Simulation summary

According to r2SCAN meta-GGA, Ni4 Pt1 Y1 (space group F4̄3m) has a ΔEf of -0.4 eV/atom. At the r2SCAN meta-GGA level, Ag3 Au1 Sr4 (space group Pmm2) shows a bulk resistivity times mean free path along the axis where the product is largest of 26.2 ×10⁻¹⁶ Ω m².